Simulation summary

tetragonal LiCuMgSiSe2S2 (space group P-42_1m, #113) by r2SCAN meta-GGA => magnetization M 0.0 Bohr magnetons per atom